According to DFT (LDA), an atomically thin sheet of ZrS2 (space group R-3m, #166) (3 layers) has a cleavage energy of 0.26 J/m².